First-principles data

| crystal | theory | remark | result |
|---|---|---|---|
| the reaction C2H6* → C2H5* + H* on Mo(110) | harmonic transition-state theory on RPBE//rev-vdW-DF2 | - | 300 °C reverse rate constant per site at unit coverages, log10(k/s⁻¹) 3.4; log10 of the reactive sticking coefficient at 300 °C -11.2 |
| decomposition of adsorbed SiHI to adsorbed SiI and adsorbed H on the silicon-terminated (10-11) face of hexagonal MoSi2 | harmonic transition-state theory on r2SCAN+rVV10//rev-vdW-DF2 | the same calculation in rev-vdW-DF2 missed its lab check on barriers; no saddle was found on the path | 300 °C reverse rate constant per site at unit coverages, log10(k/s⁻¹) 7.7 |
| decomposition of adsorbed SiH2(CH3)2 to adsorbed SiH2CH3 and adsorbed CH3 on the Ru(0001) surface | harmonic transition-state theory on r2SCAN+rVV10//rev-vdW-DF2 | the same calculation in rev-vdW-DF2 missed its lab check on barriers; a bond is so stretched that an adsorbate may be little more than its pieces; it probably has a faster way to split; only an estimate, as no saddle converged; a reactant or product has no intact minimum | 300 °C reverse rate constant per site at unit coverages, log10(k/s⁻¹) 3.9 |